Calculated properties

molecular O2 interstitial defect in low-density a-InGaZnO4 (5.53 g/cc), site next to a void, relaxing at q = 0 to triplet O2 with no O–metal bonds; HSE06 (relaxed in HSE06) (remark: a learned potential made the glass; not checked against measurements, and a related check on crystals missed; one site in one model; includes a lasting rearrangement of the glass); effective correlation energy U 0.74 eV
the sublimation CrO2F2(s) → CrO2F2(g), layered structure, space group P21/c, 4 formula units per primitive cell; PBE0-D4//rev-vdW-DF2 (remark: the same calculation in rev-vdW-DF2 missed its lab check on differences between like compounds; the volume may be wrong, to judge by measurements; the crystal's bond lengths may be wrong, to judge by measurements); static sublimation energy (no vibrations) 36.3 kJ/mol; sublimation enthalpy at 298 K 31.3 kJ/mol; D4 dispersion part of the static sublimation energy 46.5 kJ/mol
chlorine-passivated Si0.5Ge0.5(100)-2×1 surface with a single Cl bonded to every dimer atom, etch step (*Ge)2(*SiCl)GeCl + Cl2(g) → (*Ge)2GeCl2 + *SiCl2 (Cl2 breaking the Ge-Si dimer bond), Ge site, nearest neighbors before the step: Cl 2.16 Å, Ge 2.44 Å, Ge 2.45 Å, Si 2.47 Å, bond broken: 2.47 Å, cell area: 1.22 nm²; r2SCAN+rVV10 (remark: a state is metallic, and so sensitive to the k-mesh; one random arrangement of the alloy); zero-point correction to the activation barrier (from the adsorbed state) -0.02 eV; zero-point correction to the transition-state energy (relative to the separated reactants) -0.01 eV
cyclo[CH(CH3)CH2CH2CH2CH2] adsorbed on Si-terminated PtSi(011) (axes b < a < c); rev-vdW-DF2; longest C-C bond length within the adsorbate 1.55 Å